With optB88-vdW//rev-vdW-DF2, we obtain for the dissociation of Ru(cyclo[C(CH2CH2)CHCHCHCHCH])(CHD)* into Ru(CHD)* and cyclo[C(CH2CH2)CHCHCHCHCH]* on the Ru(10-15) surface (chd: 1,3-cyclohexadiene) (remark: this method puts whole depositions too far uphill; a bond is so stretched that an adsorbate may be little more than its pieces) a reaction energy (each species adsorbed separately) of -1.04 eV.

With RPBE//rev-vdW-DF2, we obtain for the reaction Al(N(CH3)3)* → Al* + N(CH3)3* on Rh(111) precovered with 11.9 AlF per nm² (1.01 nm² cell) (remark: this method puts whole depositions too far uphill; the layer rearranges into a higher form than its reference, and a lower one may exist; the search may have missed a lower arrangement of the layer) a reaction energy (each species adsorbed separately) of -0.33 eV.

With rev-vdW-DF2, we obtain for the loss of one H atom from adsorbed CHOH to the Ni/Si-terminated NiSi(111) surface, leaving HCO* and H* (remark: not checked against measurements) a reaction energy (each species adsorbed separately) of -1.19 eV.

With rev-vdW-DF2, we obtain for the formation of Ir(CH3C(O)CC(CH3)O)(acac)* and OH* from Ir(acac)2* and O* on Ir(111) (acac: acetylacetonate) (remark: this method puts whole depositions too far uphill) a reaction energy (each species adsorbed separately) of -0.54 eV.